[r2SCAN with HSE06 band edges] 2H delafossite AlCuO2, Al self-interstitial: (-/0) defect level above the top of the valence band = 3.09 eV, (-/0) defect level below the bottom of the conduction band = 0.41 eV
[HSE06 on a learned potential's paths] Ca3SiO (No. 74), interstitial Ca diffusion, ion charge: 2, path: the easiest: E_mig = 0.25 eV
[r2SCAN with HSE06 band edges] Cd2GeSiP4 (I-4), Si vacancy, in the growth that favours it most: formation energy at the VBM for charge state -3 = 7.09 eV, formation energy at the VBM for charge state -4 = 8.84 eV
[PBE0] corundum (Al2O3), H-O pair (H(i)–O(i)): pairing energy for H(i)^+ + O(i)^+ -> (H(i)–O(i))^2+ (positive means attraction) = -0.15 eV, pairing energy for H(i)^+ + O(i)^0 -> (H(i)–O(i))^+ (positive means attraction) = 0.38 eV, pairing energy for H(i)^+ + O(i)^2- -> (H(i)–O(i))^- (positive means attraction) = 1.83 eV